First-principles data

1. Al0.83Sc0.17N (wurtzite), Ga content 50% of cation sites, fully relaxed Ga24Al16Sc8N48 supercell, one special quasi-random structure: r2SCAN+rVV10 static dielectric constant in the c-plane, strain-clamped 9.52, ε_33^S (static) 11.22
2. amorphous Si3N4 with NH2 and NH surface densities of 4.3 and 4.3 nm⁻², respectively, C atom (bonded to H, 2 C and Zr; one of 5 alike) of intact adsorbed ZrCp(NMe2)3, 0.86 nm⁻² coverage: r2SCAN ΔSCF on r2SCAN+rVV10 geometries (remark: its lab check passed, but had no case like this; one small patch, and a learned potential made the glass; the surface is metastable, as it has a lower form; partly dissociated, with a bond stretched by over 18%; a bond of the surface opens) C 1s binding energy (referenced to the vacuum level of the adsorbate-free surface, calibrated to one measured line) 289.56 eV
3. the gas-phase dissociation Nb(OH)4 → Nb(OH)3 + OH: r2SCAN-D4//ωB97X-D3(BJ) (remark: not checked against measurements; a ground state's spin is unsure) BDE at 0 K 4.73 eV
4. BHN(C(CH3)(NCH3))(CH3)* + H* formation from BH2N(C(CH3)(NCH3))(CH3)* on a (111)-oriented Cu surface: optB88-vdW//rev-vdW-DF2 (remark: not checked against measurements) ΔE_rxn (species adsorbed separately) 0.48 eV
5. amorphous Al2O3 with 7.2 OH per nm², tetrakis(dimethylamido)hafnium adsorbed on a full inhibitor layer of acetic acid (bound by AcOH + OH* → C2H3O2* + H2O; 5.4 per nm²), 1.11 nm² cell: transition-state theory on r2SCAN+rVV10 (remark: not checked against measurements; one patch of a glass that a learned potential made; the reference layer relaxed to a lower form; the slab has a lower form; with estimated vibrations) lg(k_des/s⁻¹), molecular desorption, T = 150 °C 11.6
6. the reaction NiCp(NO)* → Ni(cyclo[CCHCHCHCH])(NO)* + H* on Al/Ni-terminated NiAl(110): r2SCAN+rVV10//rev-vdW-DF2 (remark: this method puts whole depositions too far uphill) ΔE_rxn (species adsorbed separately) 0.65 eV
7. pristine ruthenium (0001) substrate, C atom (in C8H8O2Ru; bonded to O and Ru, and to 3 Ru of the surface; one of 2 alike) of reacted tricarbonyl(1,3-cyclohexadiene)ruthenium (split into C8H8O2Ru (on Ru) and CO (on Ru)), 0.99 nm⁻² coverage: RPBE ΔSCF on r2SCAN+rVV10 geometries (remark: not checked against measurements; other products may be lower) core-level C 1s binding-energy shift (relative to C bonded to O and Ru in gaseous Ru(chd)(CO)3, after adding the adsorbate-free surface's work function) -2.62 eV
8. an isolated pair of neutral Cr and Zr atoms, lowest electronic state found, the interaction energy over the bare nuclei's repulsion: scalar-relativistic r2SCAN (remark: not checked against measurements) screening function at r = 0.6 Å 0.0392, screening function at r = 0.7 Å 0.0266, screening function at r = 0.8 Å 0.0173
9. gaseous CH3CH2CH2N(CH3)CH3, 10 Pa mixed with 100 Pa of N2: unimolecular rate theory on ωB97M-V//PBE0-D3(BJ) (remark: this method missed its lab check on main-group rates) lg(k_upper / s⁻¹) at 100 °C, one-step unimolecular decomposition, sum over channels -24.8, lg(k_upper / s⁻¹) at 200 °C, one-step unimolecular decomposition, sum over channels -15.2, lg(k_upper / s⁻¹) at 300 °C, one-step unimolecular decomposition, sum over channels -8.9, lg(k_upper / s⁻¹) at 400 °C, one-step unimolecular decomposition, sum over channels -4.5, temperature for an upper-limit total one-step unimolecular decomposition rate of 0.01 s⁻¹ 475 °C
10. amorphous Ga-Zn-O with Ga:Zn = 1:2, Zn atom (bonded to 4 O; 3.31 Å from the defect) at an O vacancy (charge 0; the missing O was bonded to 2 Ga and 2 Zn; nearest metals Ga at 1.6 Å, Ga at 1.7 Å, Zn at 2.6 Å, Zn at 2.8 Å and Zn at 3.3 Å): DFT (r2SCAN) (remark: such values missed their lab check; a learned potential made the glass; includes a lasting rearrangement of the glass) ⁶⁷Zn quadrupole coupling C_Q (eQV_zz/h) 23.8 MHz, electric-field-gradient (EFG) asymmetry η 0.80
11. α-In2Se3/α-In2Se3 bilayer (top layer fourfold side up, bottom layer fourfold side down, stacking AbBcA BaCcB), out-of-plane pressure of 8 GPa, stacking labeled bottom to top, anions in uppercase: DFT (LDA) (remark: not checked against measurements; rough, as the gap is nearly or fully closed; a layer's own planes slip at some shifts, so it may keep its form only by symmetry; the stacking is a saddle in r2SCAN+rVV10 once the layers' own planes may shear) calculated band gap 0.00 eV
12. bare Mo(110), reaction Mo(cht)(CO)3 → Mo(cht)(CO)3* (between the inhibitors; Mo(cht)(CO)3 = tricarbonyl(cycloheptatriene)molybdenum) at a full inhibitor layer of bis(dimethylamino)dimethylsilane (bound by SiMe2(NMe2)2 → SiC6H17N2* + ½ H2; 2.0 per nm²), 1.54 nm² cell: rev-vdW-DF2//r2SCAN+rVV10 (remark: not checked against measurements; the inhibitors move aside, over an unknown barrier) reaction energy from the separated reactants to the adsorbed products -2.34 eV